r²SCAN+rVV10 predicts that the etch step (*Si)2(*SiH)Si• + IF5(g) → (*Si)2(*SiH)SiF + IF4(g) (the dangling bond taking F from IF5) on Si(100)-(2×1):H with one H per dimer atom (simulation cell of 1.18 nm²) has a Si-F distance at the transition state (a bond that the reaction forms) of 2.55 Å and a fluorine–iodine separation in the transition state for the bond that breaks of 1.91 Å.